Simulation summary

At the GGA-PBEsol level, MgCaZn3O5 [Imm2, No. 44] shows a hole mass (harmonic mean over directions) of 2.021 m_e.

According to GFN1-xTB (tight binding), GeSi9 [Imm2, No. 44] has a hole mass (harmonic mean over directions) of 0.284 m_e.

At the GGA-PBEsol level, Hf2GeN4 [I-42d] shows a hole mass (harmonic mean over directions) of 0.713 m_e, a shear modulus (Hill average) of 75.94 GPa, a Young's modulus (Hill average) of 197.2 GPa, a highest zone-centre vibration of the computed cell of 777.1 cm⁻¹, a Poisson's ratio (Hill average) of 0.298 and a longitudinal speed of sound in a polycrystal of 5.372 km/s.

According to PBEsol+U, AgCuGa2O4 [P-6m2, No. 187] (remark: doubtful) has a hole mass (harmonic mean over directions) of 3.073 m_e.

According to GGA-PBEsol, CaSeO4 [I41/amd] (remark: doubtful) has a hole mass (harmonic mean over directions) of 3.383 m_e.

According to HISS+SOC, Ba2ZnO2Cl2 [C2/m] (remark: doubtful) has a hole mass (harmonic mean over directions) of 2.902 m_e.

According to EV93, Ag2ZnSnS2Se2 [Fmm2] (remark: doubtful) has a hole mass (harmonic mean over directions) of 0.268 m_e.

At the GLLB-SC level, B4P2AsSb [Amm2, No. 38] shows a hole mass (harmonic mean over directions) of 0.259 m_e.

According to optB88-vdW, Na2Mg2SbP [P4/nmm] (2 + 2 superlattice) has a hole mass (harmonic mean over directions) of 0.465 m_e.

According to GGA-PBEsol, Ba2SrSO6 [Fm-3m, No. 225] (remark: doubtful) has a hole mass (harmonic mean over directions) of 2.069 m_e.

According to MS-PBEl, InGa2Al3Sb6 [Pmm2, No. 25] has a hole mass (harmonic mean over directions) of 0.229 m_e.

At the r²SCAN level, HgZn4S3Se2 [R3m, No. 160] shows a hole mass (harmonic mean over directions) of 0.371 m_e.